DFT results

compound, system, functional, remark, result
pristine Ru(0001), "bis(ethylcyclopentadienyl)ruthenium adsorbed on a full inhibitor layer of 1-octanethiol (bound by OctSH → C8H17S* + ½ H2; 5.7 per nm²), 1.57 nm² cell, gas at 10 Pa", transition-state theory on optB88-vdW//r²SCAN+rVV10, not checked against measurements; with estimated vibrations, "log10 of the equilibrium fractional coverage by the intact molecule at 250 °C, ignoring reactions -9.3"
"W(110), with half a layer of O in threefold hollows (2×1)", "reaction RuCp2 → C10H9Ru* + H* (by C-H scission, on the surface's metal atoms; RuCp2 = bis(cyclopentadienyl)ruthenium), 1.13 nm² cell, gas at 10 Pa", transition-state theory on optB88-vdW//r²SCAN+rVV10, r2SCAN+rVV10 missed its lab check on sticking probabilities; assumes that the H is carried off, "base-10 logarithm of the per-site net rate in s⁻¹ at 150 °C, assuming no competing reactions 0.7; base-10 logarithm of the per-site net rate in s⁻¹ at 250 °C, assuming no competing reactions 0.6; base-10 logarithm of the per-site net rate in s⁻¹ at 350 °C, assuming no competing reactions 0.5; base-10 logarithm of the per-site net rate in s⁻¹ at 450 °C, assuming no competing reactions 0.5"
"aminated (001) surface of monoclinic HfO2 with bridging NH2 and OH densities of 3.8 and 3.8 nm⁻², respectively", "reaction O-H* + HfCl4 → O-HfCl3* + HCl, 1.06 nm² cell", ωB97M-V//r²SCAN+rVV10, r2SCAN+rVV10 missed its lab check on barriers; the slab has a lower form, surface reaction barrier starting from the adsorbed state 1.22 eV; E_TS relative to the separated reactants -1.38 eV
methylated amorphous SiO2 with 2.8 × 10¹⁴ Si-CH3/cm² and 1.4 × 10¹⁴ OH/cm² (SiOCH model), "reaction Ru(tmm)(CO)3 → Ru(tmm)(CO)2* + CO (Ru(tmm)(CO)3 = tricarbonyl(trimethylenemethane)ruthenium) at a full inhibitor layer of (3-aminopropyl)triethoxysilane (bound by APTES + H* → SiC7H18NO2* + C2H6O; 0.7 per nm²), 1.45 nm² cell, gas at 10 Pa", transition-state theory on ωB97M-V//r²SCAN+rVV10, not checked against measurements; one patch of a glass that a learned potential made; the slab may have a lower form; with estimated vibrations, decadic logarithm of the rate coefficient in s⁻¹ for reaction out of the adsorbed state at 250 °C -3.4
amorphous MoO3 with 4.1 × 10¹⁴ OH/cm² (model of Mo native oxide), "reaction Ru(tmm)(CO)3 → Ru(tmm)(CO)2* + CO (Ru(tmm)(CO)3 = tricarbonyl(trimethylenemethane)ruthenium) at a full inhibitor layer of butylphosphonic acid (bound by BuPO3H2 + OH* → PC4H10O3* + H2O; 3.4 per nm²), less one molecule per cell,, 1.46 nm² cell", r²SCAN+rVV10, not checked against measurements; a structure isn't fully relaxed; one patch of a glass that a learned potential made; the reference layer relaxed to a lower form, ΔE_r for non-interacting reactants going to non-interacting products 1.58 eV
pristine Cu(111), "reaction Ru(EtCp)2 → C14H17Ru* + H* (by C-H scission; Ru(EtCp)2 = bis(ethylcyclopentadienyl)ruthenium) at a full inhibitor layer of octylphosphonic acid (bound by OctPO3H2 → PC8H18O3* + ½ H2; 5.4 per nm²), less one molecule per cell,, 1.48 nm² cell, gas at 10 Pa", transition-state theory on r²SCAN+rVV10, "not checked against measurements; from a constrained structure, not a true saddle; the final products' energy is unknown; the inhibitors move aside, over an unknown barrier; the reference layer relaxed to a lower form; with estimated vibrations", "base-10 logarithm of the per-site net rate in s⁻¹ at 150 °C, assuming no competing reactions -35.6; base-10 logarithm of the per-site net rate in s⁻¹ at 250 °C, assuming no competing reactions -28.9; base-10 logarithm of the per-site net rate in s⁻¹ at 350 °C, assuming no competing reactions -24.3"
clean TiN(100) surface, "reaction [C6H5S]* + MoCl5 → Cl* + [C6H5S]MoCl4* at a full inhibitor layer of benzenethiol (bound by PhSH → C6H5S* + ½ H2; 2.8 per nm²), 1.78 nm² cell, gas at 10 Pa", transition-state theory on r²SCAN+rVV10, "not checked against measurements; from a constrained structure, not a true saddle; in the adsorbed product the ligand only bridges to the surface; no saddle was found; the product can fall back, so it assumes a further step that takes 1 s; with estimated vibrations", "base-10 logarithm of the per-site net rate in s⁻¹ at 250 °C, assuming no competing reactions -1.3; base-10 logarithm of the per-site net rate in s⁻¹ at 400 °C, assuming no competing reactions -0.9; base-10 logarithm of the per-site net rate in s⁻¹ at 550 °C, assuming no competing reactions -0.6"
a-WO3 with 4.1 OH/nm² (W native oxide model), "reaction O-[C6H11]* + MoO2Cl2 → O-MoOCl2(O[C6H11])* at a full inhibitor layer of 3-hexyne (bound by hexyne + H* → C6H11*; 2.7 per nm²), less one molecule per cell,, 1.46 nm² cell", r²SCAN+rVV10, one patch of a glass that a learned potential made, "TS C···O distance, shorter reacting contact 1.35 Å; transition-state C-O distance of the reacting pairs, longer of the two 1.75 Å; reacting Mo-O distance at the transition state 2.12 Å"
"amorphous TiO2 with 4.1 OH per nm², carrying the product of O-H* + Ru(cymene)(chd) → O-Ru(cymene)(chd·H)*", "H2 adsorbed, 1.46 nm² cell", transition-state theory on HSE06-D3(BJ)//r²SCAN+rVV10, not checked against measurements; one patch of a glass that a learned potential made, log10 k_des (k_des in s⁻¹) for desorption of the intact molecule at 150 °C 12.8; log10 k_des (k_des in s⁻¹) for desorption of the intact molecule at 250 °C 12.9; log10 k_des (k_des in s⁻¹) for desorption of the intact molecule at 350 °C 12.9; log10 k_des (k_des in s⁻¹) for desorption of the intact molecule at 450 °C 12.9
amorphous Si3N4 with 4.3×10¹⁴ cm⁻² NH2 and 4.3×10¹⁴ cm⁻² NH, "reaction [C8H18O3P]* + Mo(CO)6 → [C8H18O3P]Mo(CO)5* + CO at a full inhibitor layer of octylphosphonic acid (bound by OctPO3H2 + NH2* → PC8H18O3* + NH3; 4.3 per nm²), 1.16 nm² cell", optB88-vdW//r²SCAN+rVV10, "not checked against measurements; from a constrained structure, not a true saddle; its edge-sharing tetrahedra may be unusually reactive; one patch of a glass that a learned potential made; the slab has a lower form", E_TS relative to the separated reactants 3.94 eV; surface reaction barrier starting from the adsorbed state 4.57 eV
clean TiC(100) surface, "bis(cyclopentadienyl)ruthenium adsorbed, 1.21 nm² cell", r²SCAN+rVV10, not checked against measurements, "molecular E_ads, negative for exothermic adsorption -0.69 eV"
bare Pt(111), "reaction Hf(NMe2)4 → C8H23HfN4* + H* (by C-H scission; Hf(NMe2)4 = tetrakis(dimethylamido)hafnium) at a full inhibitor layer of acetic acid (bound by AcOH → C2H3O2* + ½ H2; 7.2 per nm²), 1.67 nm² cell, gas at 10 Pa", transition-state theory on rev-vdW-DF2//r²SCAN+rVV10, "not checked against measurements; an inhibitor lifts off the surface, over an unknown barrier; an unconfirmed saddle; includes a rearrangement of the surface; the inhibitors move aside, over an unknown barrier; with estimated vibrations", "Arrhenius activation energy at 250 °C, relative to the adsorbed state 0.75 eV; decadic logarithm of the rate coefficient in s⁻¹ for reaction out of the adsorbed state at 250 °C 2.0; log10 of the reaction probability at 250 °C -13.8"
"Si(110), with one H on each top Si atom", "reaction Ru(dmbd)(CO)3 → Ru(dmbd)(CO)2* + CO (Ru(dmbd)(CO)3 = tricarbonyl(2,3-dimethylbutadiene)ruthenium), 1.25 nm² cell, gas at 10 Pa", transition-state theory on rev-vdW-DF2//r²SCAN+rVV10, this method missed its lab check on sticking probabilities, "Arrhenius activation energy at 250 °C, relative to the adsorbed state 1.58 eV; decadic logarithm of the rate coefficient in s⁻¹ for reaction out of the adsorbed state at 250 °C -1.9; log10 of the rate constant of the reverse reaction in s⁻¹ at 250 °C 8.0; log10 of the reaction probability at 250 °C -16.4"
pristine Mo(110), "reaction Mo(CO)6 → Mo(CO)5* + CO* at a full inhibitor layer of diethyl sulfide (bound by Et2S → C2H5S* + C2H5*; 2.6 per nm²), 1.54 nm² cell", r²SCAN+rVV10, "other bonds change too; the inhibitors move aside, over an unknown barrier", "TS Mo···C distance, shorter reacting contact 1.96 Å; transition-state Mo-C distance of the reacting pairs, longer of the two 2.85 Å; Mo–Mo distance at the reaction center in the transition-state structure 3.09 Å"
hydroxylated (0001) surface of hexagonal La2O3 with 10.0 OH groups per nm², "reaction [C6H6N]* + MoCl5 → Cl* + [C6H6N]MoCl4 at a full inhibitor layer of aniline (bound by aniline + OH* → C6H6N* + H2O; 3.3 per nm²), 1.20 nm² cell", optB88-vdW//r²SCAN+rVV10, "not checked against measurements; from a constrained structure, not a true saddle; the adsorbed precursor is ionized, so this holds only at about one per cell; the constraint may raise the top; the slab has a lower form; the surface has many forms, and lower ones may exist", surface reaction barrier starting from the adsorbed state 0.34 eV
bare Ru(0001) surface relative to amorphous SiO2 with 4.1 OH nm⁻², "initial uptake of MoOCl4 with no inhibitor, precursor at 10 Pa", transition-state theory on rev-vdW-DF2//r²SCAN+rVV10 (no better than guessing on published processes), "this method missed its lab check on sticking probabilities; first steps on ideal surfaces, not a film's selectivity; one patch of a glass that a learned potential made; the slab has a lower form; this approach missed its lab check on selectivity; uptake on Ru(0001) may be too high", log10 of the uptake selectivity for Ru(0001) over SiO2 (ratio of rates) at 250 °C 2.3; log10 of the uptake selectivity for Ru(0001) over SiO2 (ratio of rates) at 400 °C 2.9; log10 of the uptake selectivity for Ru(0001) over SiO2 (ratio of rates) at 550 °C 3.2